1. Mg2AuAgZnCd in #187, (1,1) superlattice: GGA-PBE ρ_calc 7.790 g cm⁻³, average nearest-neighbor distance 2.768 angstrom, unit-cell parameter a 4.666 angstrom, c-axis lattice parameter 6.006 angstrom, average distance from Zn to its 11 nearest neighbors 2.951 angstrom, average distance from Cd to its 11 nearest neighbors 2.975 angstrom
2. FeCoPdPtB4 in #1, (2,2) superlattice: LDA ρ_calc 10.77 g cm⁻³, average nearest-neighbor distance 1.954 angstrom, unit-cell parameter a 3.885 angstrom, b-axis length 6.021 angstrom, c-axis lattice parameter 6.057 angstrom, average distance from Pt to its 4 nearest neighbors 2.210 angstrom
3. NiSe in #160: r²SCAN ρ_calc 7.243 g cm⁻³, average nearest-neighbor distance 2.372 angstrom, unit-cell parameter a 9.943 angstrom, c-axis lattice parameter 3.318 angstrom, average distance from Se to its 5 nearest neighbors 2.408 angstrom; vs observed: density 7.23 g/cm³ (mäkinenite), a = 10.01 Å (mäkinenite (γ))
4. YAl2SiGe in #156, (3,3) superlattice: GGA-PBEsol ρ_calc 4.052 g cm⁻³, average nearest-neighbor distance 2.595 angstrom, unit-cell parameter a 4.204 angstrom, c-axis lattice parameter 19.56 angstrom, average distance from Ge to its 4 nearest neighbors 2.528 angstrom, average distance from Si to its 4 nearest neighbors 2.504 angstrom
5. MoVS2TeSe in #156, (2,2) superlattice: PBE+D3(BJ) ρ_calc 6.071 g cm⁻³, average nearest-neighbor distance 2.451 angstrom, unit-cell parameter a 3.269 angstrom, c-axis lattice parameter 24.68 angstrom, average distance from Se to its 3 nearest neighbors 2.515 angstrom, average distance from Te to its 3 nearest neighbors 2.697 angstrom
6. CoPt2Cu3 in P3m1: GGA-PBEsol ρ_calc 13.91 g cm⁻³, average nearest-neighbor distance 2.534 angstrom, unit-cell parameter a 2.651 angstrom, c-axis lattice parameter 12.55 angstrom, average distance from Pt to its 12 nearest neighbors 2.647 angstrom
7. Hf4Pt2AlGa in #47, (2,2) superlattice: r²SCAN ρ_calc 13.89 g cm⁻³, average nearest-neighbor distance 2.890 angstrom, unit-cell parameter a 3.114 angstrom, b-axis length 3.911 angstrom, c-axis lattice parameter 23.56 angstrom, average distance from Ga to its 12 nearest neighbors 2.949 angstrom
8. TiMoSSe2Te in #6, (1,1) superlattice: r2SCAN+D3(BJ) ρ_calc 5.861 g cm⁻³, average nearest-neighbor distance 2.525 angstrom, unit-cell parameter a 5.910 angstrom, b-axis length 3.369 angstrom, c-axis lattice parameter 13.13 angstrom, cell angle beta (conventional cell) 90.03 degrees